TiRh2Al5 (space group Cm) by hybrid DFT (HSE06) -> volume 14.8 A^3/atom
monoclinic MgHgZn₂TeSe₃ (space group Cm, No. 8), +1.5% equibiaxial strain in (001) by PET-OMat-S (machine-learned potential) -> E_strained − E_unstrained 2.011 meV per atom, average in-plane stress (tensile positive) 0.760 GPa